Formula, Symmetry, Functional, Lowest optical phonon at the zone centre (negative if imaginary) [cm⁻¹]
Ir2PdGa3, No. 123, DFT (PBEsol), 53.61
IrNiGe2, Pmc21, DFT (PBEsol), 91.35
IrCu3, No. 194, SevenNet-l3i5 (machine-learned potential), 39.34
CoAsO4, C2/m, PET-OMAD-S+D3(BJ) (machine-learned potential), 217.9
Ni3AuSn6, R-3m, DFT (PBEsol), 52.05
Y2Ga2Se, No. 166, DFT (PBEsol), 118.3
Ca4PbTe5, No. 139, DFT (PBEsol), 26.95
Ag2CuZn3, Cmmm, PET-OMat-S (machine-learned potential), 32.31